Simulation summary

r2SCAN run on orthorhombic Cs₃TaO₂S₂ [Imm2] finished: volume = 35.4 Å³/atom
PBEsol run on rhombohedral InGaAl₅P₇ [R3m], +1% biaxial strain in the (0001) plane finished: volume = 21.4 Å³/atom